Simulation summary

crystal	space group	case	functional	remark	E_f [eV/atom]	measured
IrSc6Sb2	P-62m, #189	-	DFT-HSE06	doubtful: it includes the strain energy of another functional's geometry	-0.91	-
Sc3As2Se	C2/c, #15	-	DFT-r2SCAN	-	-1.74	-
In3Sc2	P4/m, #83	-	r2SCAN+SOC	doubtful: it includes the strain energy of another functional's geometry	-0.50	-
Sn3Al3Ir4	P2/m, #10	-	DFT-PBEsol	-	-0.46	-
CuAu3Mg2	Cmmm, #65	-	MS-B86bl	doubtful: it includes the strain energy of another functional's geometry	-0.47	-
PbCd3Se4	I-42m	-	SOGGA	-	-0.42	-
MgNi5AsP	C2/c	-	DFT (LDA)	doubtful: it includes the strain energy of another functional's geometry	-0.38	-
SnRbCl3	Amm2, #38	-	PET-OMat-S (machine-learned potential)	doubtful: it relaxed to a cell whose proportions differ from the given one's by over 8%	-1.58	-
TiNi6Ge4	P-6m2, #187	-	DFT-HSE06	-	-0.39	-
Al8N4P2SbAs	Pm	-	DFT-HSE06	doubtful: it includes the strain energy of another functional's geometry	-0.57	-
Cd2TiO4	P4322	-	DFT-r2SCAN	-	-2.17	-
Sn5Se6	C2/m, #12	-	SevenNet-l3i5 (machine-learned potential)	-	-0.41	-
Hf2TaSn2Se10	C2/m	sheet, 1 layer	rVV10	-	-0.65	-
AgBi2SbTe4	I4/mmm	-	DFT-PBEsol	-	-0.05	-
Ta2C	P-31m, #162	-	PET-MAD-S 1.6 (machine-learned potential)	-	-0.69	Ta2C (hexagonal, P-3m1): formation enthalpy = -213.4 kJ/mol, or -0.7372 eV/atom (298 K)
CoNi4Cu3	P3m1	-	DFT-PBEsol	-	0.04	-